Calculated properties

- monoclinic ZrO2, chromium replacing zirconium, net spin 0 μB at charge +2 and 1 μB at charge +1: HSE06 (remark: the same atoms are lower as another defect; the spin is unsure; a lower electronic state was found; the host also self-traps holes; such barriers missed their lab check, and real ones can be far lower) Eb,p (classical, CC diagram, q = +1 before capture) 0.13 eV, Marcus hole-capture barrier, q = +1 0.11 eV
- m-HfO2, tantalum replacing hafnium, net spin 0 μB at charge +1 and 1 μB at charge 0: HISS (remark: such barriers missed their lab check, and real ones can be far lower) classical activation energy for electron capture at charge +1, from the CC diagram 0.09 eV, Marcus electron-capture barrier, q = +1 0.08 eV